Calculated properties

Compound	Space group	System	Method	Remark	Result
diffusion of subsurface O toward the stepped Ru(10-15) surface	-	O coverage 14.8 nm⁻² (15 per cell), least strongly bound atom, lowest-energy site at depth 2.15–4.3 Å → lowest-energy subsurface site at depth ≤ 2.15 Å, others stay on the surface	rev-vdW-DF2	not checked against measurements	overall barrier (without zero-point energy) 1.46 eV; zero-point correction to the barrier -0.04 eV; rate prefactor (300 °C) 9.3e+12 s⁻¹
Ge	Fd-3m, No. 227	ordered alloy with Ga substituting for 1 of 16 Ge atoms, charge-neutral Ge15Ga cell with R3m symmetry, under [111] uniaxial tensile stress, remaining stresses zero	r2SCAN meta-GGA	-	volume change (at 1% tensile strain) 0.5 %; volume change (at 2.5% tensile strain) 1.4 %; volume change (at 5% tensile strain) 3.1 %; volume change (at 7.5% tensile strain) 5.0 %; volume change (at 10% tensile strain) 7.0 %; volume change (at 12.5% tensile strain) 9.1 %
α-GeSe	Pnma	interstitial Ag	HSE06 hybrid DFT	a lower state may be missing; less sure for a partly filled d or f shell; this method missed its lab check	transition level above valence band (+1/-1) 1.03 eV; transition level below conduction band (+1/-1) 0.34 eV
loss of one H atom from adsorbed H2O2 to the Ir(111) surface, leaving OOH* and H*, at a CO precoverage of 7.8 per nm²	-	surface cell area 1.03 nm²	harmonic transition-state theory on rev-vdW-DF2	this method missed its lab check on clean surfaces' barriers; the layer rearranges into a higher form than its reference, and a lower one may exist	log10 of the forward rate constant in s⁻¹ (200 °C) 9.1; log10 of the forward rate constant in s⁻¹ (300 °C) 9.8; log10 of the forward rate constant in s⁻¹ (400 °C) 10.3
monoclinic HfO2	P2_1/c, No. 14	Nb replacing Hf complexed with S replacing O, charge -1, spin 1, on the O site with 3 Hf at a mean 2.08 Å, about C1 symmetry, nucleus: S with 1 Nb at 2.34 Å, 3 Hf at 2.37 to 3.06 Å and 1 O at 2.69 Å, part of the defect, 2.34 Å from the atom with the most spin	DD-PBE0 on HSE06 geometries	-	quadrupole coupling eQVzz/h of ³³S -7.03 MHz; net spin on the atom (in its Voronoi cell) 0.052 electrons
hydrogen interstitial close to the amorphous Al2O3/amorphous Si3N4 interface	-	amorphous Si3N4 layer, 4.0 Å away from interface 2, bonded to 1 nitrogen atom(s) when the charge is +1 and 1 when it is -1	HSE06 hybrid DFT	one site in one model; the H stays a proton, with its electrons on the stack's own atoms; this method missed its lab check; includes rebonding	mass-weighted displacement ΔQ between the charge states (+1/-1) 9.7 amu^½ Å
α-cristobalite SiO2(101) with 4.9 single silanols per nm²	-	band of the antisymmetric C-H stretch of CH3 bonded to Si (6 modes per cell) at the reacting site before the step O-SiMe3* + Sn(NMe2)4 → O-Sn(NMe2)3* + SiMe3(NMe2) (earlier: SiMe3(NMe2) binds at O-H and loses NMe2 as HNMe2), 1.6 nm² cell	r2SCAN+rVV10	-	mean length of the stretching bonds 1.095 Å; Cartesian force constant between the bond's two atoms (along the bond) 30.0 eV/Å²
Al(N(CH3)2)Cl* ⟶ AlCl* + N(CH3)2* over the Al termination of D023-type ZrAl3(110)	-	-	harmonic transition-state theory on rev-vdW-DF2	this method missed its lab check on barriers	log10 of the forward rate constant in s⁻¹ (200 °C) 4.2; log10 of the forward rate constant in s⁻¹ (300 °C) 5.8; log10 of the forward rate constant in s⁻¹ (400 °C) 7.0; log10 of the backward rate constant in s⁻¹ (300 °C, per site at unit coverages) 6.9
bond cleavage in adsorbed CH2C yielding CHC* + H* on the Mo/Si termination of tetragonal MoSi2(110)	-	-	RPBE//rev-vdW-DF2	not checked against measurements	reaction energy (each species adsorbed separately) 1.03 eV
surface-hydroxylated m-ZrO2(001) (7.5 OH_br/nm²)	-	C atom (in C8H24N4Ta; bonded to 3 H and N; one of 8 alike) of the adsorbed product of the step O-H* + Ta(NMe2)5 → O-Ta(NMe2)4* + HNMe2, surface coverage 0.93 nm⁻²	PBEsol ΔSCF on r2SCAN+rVV10 geometries	its lab check passed, but had no case like this; the product may have lower forms	core-level C 1s binding energy (from the vacuum level of the adsorbate-free surface, calibrated to one measured line) 290.25 eV
Ti36Si54O10 in amorphous form	-	melt-and-quench method	r2SCAN on PBEsol geometries	not fully relaxed; a learned potential made the glass	rough share of the projected density of states at the Fermi level (on Ti) 83 %; rough share of the projected density of states at the Fermi level (on Si) 15 %; rough share of the projected density of states at the Fermi level (on O) 2 %
α-MoB	-	-	r2SCAN with spin–orbit coupling	not checked against measurements	Fermi surface area summed over both spins 29.2 Å⁻²; mean Fermi velocity 6.52 ×10⁵ m/s; density of states at the Fermi level 0.310 states/(eV atom)